Calculated properties

[r2SCAN+U] O1 V1 (Amm2, No. 38): formation energy per atom = -2.10 eV/atom; vs measured: O1 V1 (NaCl type, Fm-3m): formation enthalpy -2.23 eV/atom
[r2SCAN+rVV10] Hf1 I7 W1 (Cm, No. 8): formation energy per atom = -0.61 eV/atom
[r²SCAN] Sc5Rh2In4 (Pbam): formation energy per atom = -0.77 eV/atom
[r²SCAN] Ag2 Se1 (Cmcm, No. 63), treated as non-magnetic: formation energy per atom = -0.11 eV/atom; vs measured: Ag2 Se1 (P212121): formation enthalpy -38 kJ/mol (298 K)
[r²SCAN] I6 Pb2 Pt1 (P21/c, No. 14): formation energy per atom = -0.53 eV/atom
[rev-vdW-DF2] Ac1 Al1 I1 (P-3m1, No. 164): formation energy per atom = -0.97 eV/atom
[r²SCAN] B8 Mg1 Y1 (Pmc21, No. 26): formation energy per atom = -0.35 eV/atom
[PBE] Dy1 Ga1 Pd2 (Fm-3m, No. 225): formation energy per atom = -0.80 eV/atom
[HSE06] Au1 I2 Rb1 (P4/mbm, No. 127): formation energy per atom = -0.92 eV/atom
[r²SCAN] ZnBe2Se3 (Cmc21): formation energy per atom = -0.90 eV/atom
[r2SCAN+U] Cl6 K2 Mn1 Na1 (P21/c, No. 14): formation energy per atom = -1.83 eV/atom
[optB86b-vdW] Ho1 O6 Sc2 Y1 (Amm2, No. 38): formation energy per atom = -3.75 eV/atom